CdZn2BeTe4 in Pmn21, #31 was studied in r2SCAN+rVV10, where its density equals 5.65 g/cm³, its energy above competing phases equals 11 meV/atom and its cohesive energy equals 2.81 eV/atom. The (001) surface plane of LuHf2ON3 in Cmcm, #63 was studied in DFT-r2SCAN, where its ionization energy equals 4.84 eV. Within r2SCAN+rVV10, the (121) surface plane of Tl3AgI4 in Pmmn, #59 is found to have a surface energy of 0.28 J/m2. Sc8Zr4Co2RuSnGe2 in Immm, #71 was studied in DFT-r2SCAN, where its net moment equals 0.00 μB/atom. CsGdF4 in Pnma, #62 was studied in DFT-r2SCAN, where its bulk modulus equals 64 GPa. Within DFT-r2SCAN, Co3Si in Cmmm, #65 is found to have a net moment of 1.06 μB/atom. Within r2SCAN+U, La2AlMoO6 in P21/c, #14 is found to have a net moment of 0.00 μB/atom. The (20-1) surface plane of ordered IrGe0.5Si0.5 in P21/c, #14 was studied in DFT-r2SCAN, where its work function equals 4.89 eV. Within DFT-r2SCAN, PrMgCo4 in F-43m, #216 (remark: 4f moments left out) is found to have a net moment of 0.93 μB/atom. Ag2MnTeO6 in Imma, #74 was studied in r2SCAN+U+rVV10, where its bulk modulus equals 156 GPa. 2H-BaNiO3 in P63/mmc was studied in DFT-r2SCAN, where its net moment equals 0.00 μB/atom. Within DFT-r2SCAN, the (100) surface of SrPt2O5 in P42/mnm (on: cation) (remark: with the H2O split) is found to have an adsorption energy of H2O on a metal or metalloid ion of -1.82 eV and an adsorption energy of H2O on a metal or metalloid ion less that of NH3 of 0.29 eV. The H interstitial in Sr6La6RhPd24Zn8 in Pm-3m, #221 was studied in DFT-r2SCAN, where its binding energy of one added H atom equals 0.70 eV, its volume that one added H atom takes up equals -5.0 Å³ and its change of the cell's net moment with one H atom added equals 0.00 μB. Within r2SCAN+rVV10, Pb3Bi4Te6 in R-3m is found to have a volume of 34.6 Å³/atom. Bi4O9 in R-3m, #166 was studied in DFT-r2SCAN, where its net moment equals 0.00 μB/atom. Sr5Ag6Hg(AsO4)6 in P-1, #2 was studied in r2SCANh, where its energy of formation equals -1.66 eV/atom.